Calculated properties

O9Sr3Y4 (space group R32, #155) by DFT (r2SCAN) → volume 16 Å³ per atom